Computed values

We ran r2SCAN on HSE06 geometries on a vacancy–tin defect pair (V$_{\mathrm{In}}$–Sn$_{\mathrm{In}}$) in bixbyite In$_{2}$O$_{3}$ (charge -1, spin 1/2, on the In site with 6 O at a mean 2.18 Å and the In site with 6 O at a mean 2.19 Å, about C1 symmetry, nucleus: Sn with 6 O at 1.99 to 2.15 Å, part of the defect, 5.36 Å from the atom with the most spin) (remark: this charge is never the stable one) and found that its net spin on the atom (in its Voronoi cell) is 0.000 electrons. When dissociative ionization of gaseous GeCl$_{3}$(NH$_{2}$) into GeCl$_{2}$(NH$_{2}$) + Cl⁺ + 2 e⁻ by electron impact is calculated with PBE0-D3(BJ)//ωB97X-D3(BJ) (remark: not checked against measurements), the thermochemical threshold energy at 0 K is 16.76 eV. When the reaction O-H* + AlMe3 → O-AlMe2* + CH4 (AlMe3 = trimethylaluminium) at a full inhibitor layer of aniline (bound by aniline + OH* → C6H6N* + H2O; 4.5 per nm²) on amorphous Al$_{2}$O$_{3}$ with 7.2 OH/nm² (1.11 nm² cell, gas at 10 Pa) is calculated with transition-state theory on ωB97M-V//r2SCAN+rVV10 (remark: not checked against measurements; one patch of a glass that a learned potential made; the slab has a lower form; with estimated vibrations), the Arrhenius activation energy of the reaction from the adsorbed state (250 °C) is 0.91 eV, the log10 of the rate constant of the reaction from the adsorbed state in s⁻¹ (250 °C) is 4.3, the log10 of the reverse rate constant in s⁻¹ (250 °C) is -3.6 and the log10 of the reaction probability per collision (250 °C) is -12.1. We ran PBEsol on a hydrogen–carbon defect pair (H$_{\mathrm{i}}$–C$_{\mathrm{S}}$) in 2H-MoS$_{2}$ in P6$_{3}$/mmc (2H polytype, at the measured lattice, charge -1, C3v symmetry, local vibrational mode: the 2nd highest of 5, a bend or wag of H across its bond to C, 2-fold degenerate) and found that its harmonic wavenumber is 811 cm-1. We ran PBEsol on Mg_5 cluster on the clean distorted cubic TaN(100) surface (lowest heaped or upright form) (remark: a soft, vacancy-free slab, unlike the real crystal) and found that its shortest Mg-Mg distance within the cluster is 3.02 Å, its shortest distance to a surface N atom is 2.17 Å, its net Hirshfeld spin moment on the cluster is 0.0 μB and its adhesion energy against the free cluster frozen in this shape (positive if bound) is 6.01 eV. We ran r2SCAN+rVV10 on InMe3 adsorbed on chlorinated monoclinic HfO2(-111), with 2.3 terminal Cl and 6.9 bridging Cl per nm² (coverage 0.76 per nm², intact) (remark: at best metastable, as a reacted form is lower in r2SCAN+rVV10) and found that its shortest bond from adsorbate In to surface Cl is 2.90 Å and its largest change in In-C bond length on adsorption is 0.014 Å. We ran a collision-limit estimate on CCSD(T)//PBE0-D3(BJ) with Lindemann falloff on the gas-phase reaction Al(EtCp)I2 → AlI2 + EtCp (remark: not checked against measurements) and found that its log10 of an upper bound on the rate constant in s⁻¹ (300 °C, in 100 Pa of N2) is -9.3. We ran HSE06 on r2SCAN geometries on a Zn atom (neighbours O at 1.90, 1.97 and 2.02 Å; nearest metal Zn at 2.73 Å; 1.57 Å from the defect) with the most spin in its sphere at an O vacancy (charge +1; the missing O was bonded to 1 In and 3 Zn; nearest metals Zn at 1.6 Å, Zn at 1.9 Å, In at 2.5 Å, Zn at 3.2 Å and Zn at 3.5 Å) in amorphous mixed oxide of indium, gallium and zinc in the atomic proportions 2:1:2 (remark: a learned potential made the glass; this form is never the stable one in HSE06) and found that its net s spin on the atom (in its PAW sphere) is 0.075 electrons, its net p spin on the atom (in its PAW sphere) is 0.068 electrons and its net d spin on the atom (in its PAW sphere) is 0.000 electrons. We ran HSE06 on an aluminum interstitial defect (Al$_{\mathrm{i}}$) in diamond-cubic Ge (in the lowest form on its migration path) (remark: the same calculation in r2SCAN missed its lab check) and found that its relaxation volume (charge +1, Fermi level at the valence band top) is 21.7 Å³ and its relaxation volume (charge +1, Fermi level at the conduction band bottom) is 29.8 Å³. When a C atom (in a molecule with no bond to the surface; bonded to 2 H, C and P) of intact adsorbed BuPO3H2 on amorphous SiO$_{2}$ surface at a coverage of 4.1 Si-CH$_{3}$ groups per nm² (coverage 0.69 per nm²) is calculated with r2SCAN+rVV10 (remark: one small patch, and a learned potential made the glass), the bond length C-H is 1.09 Å, the bond length C-C is 1.53 Å, the bond length C-P is 1.79 Å and the height above the adsorbate-free surface's top heavy atom is 0.9 Å. We ran optB88-vdW//r2SCAN+rVV10 on the reaction N-H* + HfI4 → N-HfI3* + HI on AlN(0001) with three NH$_{2}$ and one NH$_{3}$ per four surface Al atoms (1.00 nm² cell) (remark: not checked against measurements; the polar slab has an unscreened field) and found that its reaction energy (from the separated reactants to the separated products) is -0.99 eV. When a substitutional sodium impurity at the gallium site (Na$_{\mathrm{Ga}}$) in wurtzite GaN is calculated with r2SCAN with HSE06 band edges (remark: a further charge may be stable), the highest stable charge is 1 e and the lowest stable charge is -2 e.